Computed values

orthorhombic magnesium orthovanadate [Cmce, No. 64] by DD-PBE0 -> computed band gap 5.8 eV; vs experimental value: optical gap 3.85 eV (fundamental absorption boundary, optical absorption)
cubic LuNiZn4 [F-43m, No. 216], on the lattice of LuRuZn4 by HSE -> computed band gap 0.0 eV